MACE-MPA-0 (machine-learned potential) gives CeCu2Si2(1 0 0) in I4/mmm (6.0 Å thick layer) a surface energy σ of 1.45 J m⁻².
SevenNet-0+D3(BJ) (machine-learned potential) gives neutral V(H) (6-fold site) in Cs3CdH5 in I4/mcm (36 atoms per supercell, pure elements as reference) an E_f of -0.14 eV.
vdW-DF3-opt2 predicts that ZrPdSn in Pnma has a mean density of states in a window of roughly ±0.4 eV centred on EF of 0.675 states/eV per atom.
GGA-PBEsol gives U4N4I3Cl in I4mm a largest single-site spin moment (m_max) of 1.948 μB.
HSE predicts that Y(Hf) in HfNb3O6 in R-3 (1/4 substitution) has a substitution energy E_sub of 0.60 eV.
HSE gives a (100) film of BaIn3Bi (about 7 Å thick, with aluminum in place of the outermost indium) a calculated band gap Eg of 0.00 eV.
GGA-PBEsol predicts that CsK2OsO4(1 0 0) in I-4m2 (16.0 Å thick layer) has a surface energy σ of 0.39 J m⁻².
LDA (VWN) predicts that Sc6As3Sb2Bi in C2/m has a mean density of states in a window of roughly ±0.4 eV centred on EF of 0.242 states/eV per atom.
GGA-PBEsol predicts that neutral V(In) (next to 4 N) in In4N2PAs in P3m1 (periodic cell with 32 atoms) has a mean density of states in a window of roughly ±0.4 eV centred on EF of 0.293 states/eV per atom.
GGA-PBEsol predicts that In(Pb) in alpha-lead(IV) oxide (1/8 substitution) has a substitution energy E_sub of -0.04 eV.
mBEEF gives P(S) in NaHS (sodium bisulfide) in R3m (1/12 substitution) (remark: doubtful: it includes the strain energy of another functional's geometry) a substitution energy E_sub of 2.90 eV.
PBEsol+D3 predicts that La3AuS6(1 1 0) in P-1 (7.1 Å thick layer) has a calculated band gap Eg of 0.70 eV.
EV93 gives ErAu2In in Fm-3m a mean density of states in a window of roughly ±0.2 eV centred on EF of 2.099 states/eV per atom, a ⟨vF⟩ of 2.135 10⁵ m/s, a spin polarization near the Fermi level of -78.37 % and a largest single-site spin moment (m_max) of 2.564 μB.
r2SCAN+rVV10 gives IrRhNi2(1 0 0) in I-4m2 (3.6 Å thick layer) a mean density of states in a window of roughly ±0.2 eV centred on EF of 1.831 states/eV per atom.
r²SCAN predicts that BeHg2ZnSeTe3 in Pm has a mean atomic volume of 28.5 Å³ per atom.
HSE gives a neutral As vacancy in Y10Sn3As3 in P-62m (32-atom cell) a mean density of states in a window of roughly ±0.4 eV centred on EF of 0.621 states/eV per atom.
GGA-PBEsol predicts that BaNiSi(0 0 1) in Cmce (3.8 Å thick layer) has an E_vac − E_VBM of 4.28 eV.
HSE predicts that SrCa2Te3 in P-3m1 has a calculated band gap Eg of 2.35 eV.
r²SCAN gives a (001) film of Mn4GeS8 (thickness ≈ 14 Å, indices referred to the ordered cell) (remark: doubtful) an E_vac − EF of 4.97 eV.
PET-OMat-S (machine-learned potential) predicts that MgAg4Al2(0001) in R-3m (20.8 Å thick layer) has a surface energy σ of 0.64 J m⁻².
GGA-PBEsol predicts that Ti2NbVO8 in Imm2 (remark: without LO-TO splitting) has a highest-frequency Γ mode without LO–TO splitting of 723 cm-1.
PET-MAD-S 1.6 (machine-learned potential) gives Sr2Ca2Bi2S in I4/mmm a mean atomic volume of 34.4 Å³ per atom.
DFT-LDA gives HfZr5GaBi2 in Amm2 (remark: doubtful: it includes the strain energy of another functional's geometry) an energy of mixing ΔE_mix (reference states: Hf6GaBi2 and Zr6GaBi2, both in space group P-62m) of -13.84 meV atom⁻¹.
r²SCAN gives a neutral Sc vacancy (next to 3 Ga, 3 Sb and 8 Sc) in Sc10Ga3Sb3 in P-62m (32-atom cell, from the pure elements) an E_f of 2.05 eV.